* Mo in Im-3m, Pt on Mo's site at the 1/2⟨111⟩ edge dislocation, Burgers vector 1/2⟨111⟩, line along ⟨112⟩, glide plane (110), one defect per 7.7 Å of line: GGA-PBEsol distance from Pt to its nearest atom (at the core) 2.53 Å, Löwdin charge of Pt (at the core) 0.37 e, distance of its best site from the core's centre 0.7 Å, excess Voronoi volume of its best site in the clean core -3.3 %
* iridium (Ir) in Fm-3m, No. 225, Pt_Ir at the 1/2⟨110⟩ edge dislocation, dislocation with b = 1/2⟨110⟩ lying along ⟨112⟩ in the (111) slip plane, defect–image distance 9.4 Å along the line: GGA-PBEsol distance from Pt to its nearest atom (at the core) 2.64 Å, Löwdin charge of Pt (at the core) 0.25 e, distance of its best site from the core's centre 3.5 Å, excess Voronoi volume of its best site in the clean core 8.3 %